Calculated properties

TaAgSb2S6 in No. 4; r2SCAN+rVV10; enthalpy of formation: -0.5 eV/atom
tin iridium sulfide (SnIrS4) in No. 2; r2SCAN+rVV10; enthalpy of formation: -0.4 eV/atom
ruthenium boride (Ru4B) in No. 164; r2SCAN; enthalpy of formation: 0.1 eV/atom
strontium nickel rhodium oxide (Sr2NiRhO6) in No. 87; r2SCAN+U; enthalpy of formation: -1.9 eV/atom